Computed values

Task: estimate the HSE06+SOC result for the GaP/In0.375Al0.3125Ga0.3125P interface on a (110) In0.375Al0.3125Ga0.3125P substrate.
Answer: conduction-band edge of the second layer above that of the first layer -0.00678 eV, valence-band edge of the first layer above that of the second layer 0.293 eV, theoretical Eg(first layer) 1.89 eV and theoretical Eg(second layer) 2.18 eV

Q: What does a dielectric-dependent hybrid+SOC give for the SrTiO3/CaZrxTi1−xO3 (x = 0.5) interface on a (001) NaNbO3 substrate (remark: this method failed a lab check: barrier for electrons)?
A: The conduction-band edge of the second layer above that of the first layer is 0.916 eV.

Task: estimate the HSE06+SOC result for the Si/Ge interface on a (110) Si0.21875Ge0.78125 substrate.
Answer: conduction-band edge of the second layer above that of the first layer 0.428 eV, valence-band edge of the first layer above that of the second layer -0.677 eV, theoretical Eg(first layer) 0.902 eV and theoretical Eg(second layer) 0.654 eV
In the lab, the interface of Ge with Si shows a valence band offset of 0.17 eV (in size, disordered overlayer deposited at room temperature, same for both growth sequences). In the lab, the interface of Si with Ge shows a conduction band offset of 0.222 eV (in size, 298 K, n-Ge on p-Si heterojunction, capacitance-voltage).

Task: estimate the HSE06+SOC result for the ZnxCd1−xTe (x = 0.3125)/Zn0.3125Cd0.5Mg0.1875S0.3125Te0.6875 interface on a (001) Zn0.375Cd0.625Te substrate.
Answer: conduction-band edge of the second layer above that of the first layer -0.158 eV, valence-band edge of the first layer above that of the second layer 0.171 eV, theoretical Eg(first layer) 1.40 eV and theoretical Eg(second layer) 1.42 eV

Task: estimate the HSE06+SOC result for the AlxGa1−xP (x = 0.5625)/AlAs1−xPx (x = 0.9375) interface on a (001) Al0.5625Ga0.4375P substrate.
Answer: conduction-band edge of the second layer above that of the first layer -0.269 eV, valence-band edge of the first layer above that of the second layer 0.197 eV, theoretical Eg(first layer) 2.24 eV and theoretical Eg(second layer) 2.16 eV

Q: What does a dielectric-dependent hybrid+SOC give for the CaHfO3/BaSnxTi1−xO3 (x = 0.75) interface on a (001) SrHfO3 substrate (remark: this method failed a lab check: barrier for electrons)?
A: The conduction-band edge of the second layer above that of the first layer is -2.19 eV.

Q: What does HSE06+SOC give for CdS0.0625Se0.3125Te0.625/MgTe on MgTe(001)?
A: The conduction-band edge of the second layer above that of the first layer is 1.35 eV, the valence-band edge of the first layer above that of the second layer is 0.540 eV, the theoretical Eg(first layer) is 1.11 eV and the theoretical Eg(second layer) is 3.00 eV.

Q: What does HSE06+SOC give for the In0.75Al0.25As0.3125P0.125Sb0.5625/CdxMg1−xTe (x = 0.75) interface on a (110) MgSe0.1875Te0.8125 substrate (remark: this method failed a lab check: barrier for electrons)?
A: The conduction-band edge of the second layer above that of the first layer is 0.877 eV.

Task: estimate the HSE06+SOC result for the AlxGa1−xAs (x = 0.125)/In0.125Ga0.875As0.5P0.5 interface on a (001) GaAs substrate.
Answer: conduction-band edge of the second layer above that of the first layer 0.0726 eV, valence-band edge of the first layer above that of the second layer 0.0967 eV, theoretical Eg(first layer) 1.44 eV and theoretical Eg(second layer) 1.61 eV

Task: estimate the HSE06+SOC result for the In0.1875Al0.125Ga0.6875As0.375P0.625/GaAs1−xPx (x = 0.4375) interface on a (001) GaAs substrate.
Answer: conduction-band edge of the second layer above that of the first layer 0.00517 eV, valence-band edge of the first layer above that of the second layer -0.152 eV, theoretical Eg(first layer) 1.82 eV and theoretical Eg(second layer) 1.67 eV

Q: What does HSE06+SOC give for the CdSe/Hg0.125Zn0.5625Cd0.3125Se0.8125Te0.1875 interface on a (001) Zn0.125Cd0.875Se substrate?
A: The conduction-band edge of the second layer above that of the first layer is 0.193 eV, the valence-band edge of the first layer above that of the second layer is -0.317 eV, the theoretical Eg(first layer) is 1.37 eV and the theoretical Eg(second layer) is 1.25 eV.

Task: estimate the HSE06+SOC result for the Zn0.625Mg0.375S0.9375Te0.0625/AlxGa1−xAs (x = 0.6875) interface on a (110) GaAs substrate (remark: this method failed a lab check: barrier for electrons).
Answer: conduction-band edge of the second layer above that of the first layer 0.258 eV

Q: What does HSE06+SOC give for the InxAl1−xP (x = 0.9375)/In0.8125Ga0.1875As0.625P0.375 interface on a (001) AlAs0.5Sb0.5 substrate?
A: The conduction-band edge of the second layer above that of the first layer is -0.333 eV, the valence-band edge of the first layer above that of the second layer is -0.306 eV, the theoretical Eg(first layer) is 1.43 eV and the theoretical Eg(second layer) is 0.788 eV.

Q: What does HSE06+SOC give for the Ge1−xSnx (x = 0.125)/Ge1−xSnx (x = 0.09375) interface on a (001) Ge0.9Sn0.1 substrate?
A: The conduction-band edge of the second layer above that of the first layer is 0.0223 eV, the valence-band edge of the first layer above that of the second layer is 0.0436 eV, the theoretical Eg(first layer) is 0.280 eV and the theoretical Eg(second layer) is 0.346 eV.

Task: estimate the HSE06+SOC result for the InxGa1−xAs (x = 0.125)/In0.125Al0.8125Ga0.0625As0.75Sb0.25 interface on a (001) GaAs substrate.
Answer: conduction-band edge of the second layer above that of the first layer 0.248 eV, valence-band edge of the first layer above that of the second layer 0.0123 eV, theoretical Eg(first layer) 1.09 eV and theoretical Eg(second layer) 1.35 eV

Task: estimate the HSE06+SOC result for the Al0.875Ga0.125P0.6875Sb0.3125/In0.1875Al0.125Ga0.6875As0.0625P0.9375 interface on a (001) AlAs0.4375P0.5625 substrate.
Answer: conduction-band edge of the second layer above that of the first layer 0.375 eV, valence-band edge of the first layer above that of the second layer 0.551 eV, theoretical Eg(first layer) 1.21 eV and theoretical Eg(second layer) 2.13 eV

Task: estimate the HSE06+SOC result for the Ge/Si1−xGex (x = 0.6875) interface on a (001) Ge substrate.
Answer: conduction-band edge of the second layer above that of the first layer -0.151 eV, valence-band edge of the first layer above that of the second layer 0.189 eV, theoretical Eg(first layer) 0.716 eV and theoretical Eg(second layer) 0.753 eV

Q: What does HSE06+SOC give for ZnS0.5625Te0.4375/GaAs on GaAs(110) (remark: this method failed a lab check: barrier for electrons)?
A: The conduction-band edge of the second layer above that of the first layer is -0.376 eV.

Task: estimate the HSE06+SOC result for the In0.1875Al0.125Ga0.6875As0.75P0.25/Al0.8125Ga0.1875As0.8125P0.1875 interface on a (001) GaAs substrate.
Answer: conduction-band edge of the second layer above that of the first layer 0.0459 eV, valence-band edge of the first layer above that of the second layer 0.403 eV, theoretical Eg(first layer) 1.50 eV and theoretical Eg(second layer) 1.95 eV

Q: What does HSE06+SOC give for the InxGa1−xAs (x = 0.6875)/In0.375Al0.625As0.5Sb0.5 interface on a (001) In0.9375Al0.0625As substrate?
A: The conduction-band edge of the second layer above that of the first layer is 1.04 eV, the valence-band edge of the first layer above that of the second layer is -0.0388 eV, the theoretical Eg(first layer) is 0.258 eV and the theoretical Eg(second layer) is 1.26 eV.

Task: estimate the HSE06+SOC result for the AlSb/Hg0.1875Zn0.5Mg0.3125S0.1875Te0.8125 interface on a (110) AlSb substrate (remark: this method failed a lab check: barrier for electrons).
Answer: conduction-band edge of the second layer above that of the first layer -0.654 eV

Q: What does HSE06+SOC give for the InxAl1−xP (x = 0.1875)/Al0.1875Ga0.8125As0.3125P0.6875 interface on a (001) GaP substrate?
A: The conduction-band edge of the second layer above that of the first layer is 0.436 eV, the valence-band edge of the first layer above that of the second layer is -0.549 eV, the theoretical Eg(first layer) is 2.07 eV and the theoretical Eg(second layer) is 1.96 eV.

Task: estimate the HSE06+SOC result for the InxAl1−xN (x = 0.125)/AlxGa1−xN (x = 0.75) interface on a (0001) GaN substrate.
Answer: conduction-band edge of the second layer above that of the first layer 0.246 eV, theoretical Eg(first layer) 4.34 eV and theoretical Eg(second layer) 4.54 eV

Task: estimate the HSE06+SOC result for Si0.78125Ge0.21875/Si0.90625Sn0.09375 on Si0.90625Sn0.09375(001).
Answer: conduction-band edge of the second layer above that of the first layer 0.0108 eV, valence-band edge of the first layer above that of the second layer -0.0463 eV and theoretical Eg(first layer) 0.888 eV

Task: estimate the HSE06+SOC result for In0.5625Ga0.4375As/In0.75Al0.25As0.75Sb0.25 on InAs(001).
Answer: conduction-band edge of the second layer above that of the first layer 0.298 eV, valence-band edge of the first layer above that of the second layer 0.0477 eV, theoretical Eg(first layer) 0.208 eV and theoretical Eg(second layer) 0.554 eV

Q: What does HSE06+SOC give for GaN/Al0.625Ga0.375N on GaN(10−10)?
A: The conduction-band edge of the second layer above that of the first layer is 0.624 eV, the theoretical Eg(first layer) is 3.22 eV and the theoretical Eg(second layer) is 4.29 eV.

Q: What does HSE06+SOC give for the AlxGa1−xN (x = 0.0625)/InxAl1−xN (x = 0.375) interface on a (10−10) ZnO substrate?
A: The conduction-band edge of the second layer above that of the first layer is -0.316 eV, the theoretical Eg(first layer) is 3.14 eV and the theoretical Eg(second layer) is 2.91 eV.

Q: What does HSE06+SOC give for the InxGa1−xP (x = 0.0625)/InxGa1−xP (x = 0.375) interface on a (001) In0.125Ga0.875P substrate?
A: The conduction-band edge of the second layer above that of the first layer is 0.00456 eV, the valence-band edge of the first layer above that of the second layer is -0.0929 eV, the theoretical Eg(first layer) is 2.14 eV and the theoretical Eg(second layer) is 2.05 eV.

Task: estimate the HSE06+SOC result for the InxGa1−xP (x = 0.8125)/InxAl1−xAs (x = 0.5625) interface on a (001) InP substrate.
Answer: conduction-band edge of the second layer above that of the first layer 0.0777 eV, valence-band edge of the first layer above that of the second layer -0.153 eV, theoretical Eg(first layer) 1.37 eV and theoretical Eg(second layer) 1.29 eV

Q: What does HSE06+SOC give for Hg0.625Zn0.375S0.4375Se0.5625/CdS on InP(001)?
A: The conduction-band edge of the second layer above that of the first layer is 0.620 eV, the valence-band edge of the first layer above that of the second layer is 0.677 eV, the theoretical Eg(first layer) is 0.795 eV and the theoretical Eg(second layer) is 2.09 eV.

Q: What does HSE06+SOC give for the GaAs1−xSbx (x = 0.0625)/Al0.25Ga0.75As0.5625Sb0.4375 interface on a (001) GaAs substrate?
A: The conduction-band edge of the second layer above that of the first layer is 0.361 eV, the valence-band edge of the first layer above that of the second layer is -0.368 eV, the theoretical Eg(first layer) is 1.13 eV and the theoretical Eg(second layer) is 1.13 eV.

Task: estimate the HSE06+SOC result for the InP/In0.875Ga0.125As0.5625P0.4375 interface on a (001) InP substrate.
Answer: conduction-band edge of the second layer above that of the first layer -0.254 eV, valence-band edge of the first layer above that of the second layer -0.322 eV, theoretical Eg(first layer) 1.38 eV and theoretical Eg(second layer) 0.808 eV